{"formula": "NaBaCoH6", "sg": "F-43m, cubic", "xc": "PBEsol", "magnetic moment per atom [μ_B/atom]": 0.0}
{"formula": "BaSr4CaO6", "sg": "P3m1", "xc": "HSE06", "magnetic moment per atom [μ_B/atom]": 0.0}
{"formula": "SnI2", "sg": "Cmcm, orthorhombic", "xc": "optB86b-vdW", "magnetic moment per atom [μ_B/atom]": 0.0}
{"formula": "HfGeAs", "sg": "P4/nmm, tetragonal", "xc": "PBEsol", "magnetic moment per atom [μ_B/atom]": 0.0}
{"formula": "Ti6Re", "sg": "R-3, rhombohedral", "xc": "r2SCAN", "magnetic moment per atom [μ_B/atom]": 0.0}
{"formula": "Sn3Ir2Te3", "sg": "R-3, rhombohedral", "xc": "r²SCAN+rVV10", "magnetic moment per atom [μ_B/atom]": 0.0}
{"formula": "Li2CaSiO4", "sg": "Cm", "xc": "PBEsol", "magnetic moment per atom [μ_B/atom]": 0.0}
{"formula": "Fe3SiH", "sg": "Pm-3m, cubic", "xc": "r2SCAN", "magnetic moment per atom [μ_B/atom]": 1.5}
{"formula": "NaBe2P2", "sg": "P-3m1, trigonal", "xc": "r2SCAN", "magnetic moment per atom [μ_B/atom]": 0.0}
{"formula": "Tl2TiO3", "sg": "Cmcm, orthorhombic", "xc": "r2SCAN", "magnetic moment per atom [μ_B/atom]": 0.0}
{"formula": "LiMgTl2", "sg": "Fm-3m", "xc": "PBEsol", "magnetic moment per atom [μ_B/atom]": 0.0}
{"formula": "Cs2NiAs2", "sg": "Cmcm, orthorhombic", "xc": "r²SCAN+rVV10", "magnetic moment per atom [μ_B/atom]": 0.0}